Calculated properties

Crystal	Symmetry	Method	Real part ε1 of the complex permittivity for 633 nm light	Optical dielectric constant (imaginary part, 633 nm)
TaPd2Pt	No. 139	r²SCAN	21	23